DFT results

r2SCAN+rVV10 with HSE06 band edges predicts that Mg on Li's site in LiBaAs in P-6m2 has an E(+1/0) - E_VBM of 0.95 eV and an E_CBM - E(+1/0) of 0.27 eV. DD-RSH-CAM gives substitutional N on the O site (NO) in O6 Rh1 Sb1 Sr2 in P2₁/c, monoclinic (site 4e at 0.32 0.01 0.26) an E(+1/0) - E_VBM of 0.07 eV, an E_CBM - E(+1/0) of 2.93 eV, an E(0/-1) - E_VBM of 2.30 eV and an E_CBM - E(0/-1) of 0.69 eV.